When a Mg substitutional on Al in CuAl (C2/m) (crystallographic position 2d, occupied by Al in the ideal crystal, for the cell choice having β = 125°) is calculated with r2SCAN (remark: not checked against measurements), the E_f − E_f,min for Mg sites, Cu-rich limit bounded by zero native defect formation energy is 0.21 eV, the E_f − E_f,min for Mg sites, Al-rich limit bounded by zero native defect formation energy is 0.21 eV and the formation energy relative to the most stable Mg site, at the midpoint of the chemical potential range is 0.21 eV.